Simulation summary

Q: What does ωB97M-V//ωB97X-D3(BJ) give for gaseous Mo(cod)(CO)3 (name: tricarbonyl(1,5-cyclooctadiene)molybdenum) (remark: not checked against measurements)?
A: The first vertical ionization energy is 6.91 eV, the electron affinity at the fixed neutral geometry is 1.06 eV, the EA_adiab is 1.33 eV and the vertical photodetachment energy of the anion is 1.68 eV.

Task: estimate the ωB97M-V//ωB97X-D3(BJ) result for gaseous Si(vinyl)F3 (name: trifluoro(vinyl)silane) (remark: not checked against measurements).
Answer: first vertical ionization energy 11.29 eV and IE_ad 10.56 eV

Task: estimate the r2SCAN-D4//ωB97X-D3(BJ) result for gaseous RuMeF3 (name: trifluoro(methyl)ruthenium) (remark: not checked against measurements; a ground state's spin is unsure).
Answer: first vertical ionization energy 9.65 eV, electron affinity at the fixed neutral geometry 1.73 eV and EA_adiab 2.96 eV

Task: estimate the PBE0-D3(BJ)//ωB97X-D3(BJ) result for gaseous ZrF2Cl2 (name: dichlorodifluorozirconium).
Answer: first vertical ionization energy 11.88 eV